Calculated properties

Sc2HfIr2 [P-3m1], +1.5% uniaxial strain along [11-20] by r²SCAN => lowest optical phonon at the zone centre (negative if imaginary) 118.4 cm⁻¹
CdZn3S4 [Amm2], +1.6% biaxial strain in the (001) plane, other dimensions held by GGA-PBEsol => lowest optical phonon at the zone centre (negative if imaginary) 53.67 cm⁻¹, mean electronic relative permittivity 6.228, long-wavelength refractive index (mean over directions) 2.496